{"formula": "CdAsP", "sg": "C2", "xc": "r2SCAN-L", "computed bandgap energy [eV]": 0.77}
{"formula": "Al4GaN2P3", "sg": "I-4m2", "xc": "HSE", "computed E_g (direct) [eV]": 0.626}